Simulation summary

We ran r2SCAN on Ti at the Σ11 (113)[1-10] symmetric tilt grain boundary in fcc Ir (most stable site, one solute atom per 0.86 nm²) and found that its r_min(Ti–Ir) measured from the solute is 2.64 angstrom, its Bader charge of the Ti solute is 1.61 e and its volume of the Voronoi polyhedron around the Ti solute is 14.1 Å3.